Compound & Case & Functional & Remark & ¹¹⁵In NQCC (C_Q) [MHz] & Quadrupolar asymmetry \\
\hline
a-InGaZnO4 at a low density of 4.75 g/cm³ & In atom (bonded to 5 O; 3.66 Å from the defect) at interstitial H (charge -1; as a hydroxyl; nearest metals Zn at 2.4 Å, In at 2.7 Å, In at 2.8 Å, Zn at 2.9 Å and In at 2.9 Å) & r²SCAN & such values missed their lab check, which had only other elements; a learned potential made the glass; metals trap two of the electrons, and in HSE06 such forms are almost never as stable as charge +1; includes a lasting rearrangement of the glass & 220 & 0.49 \\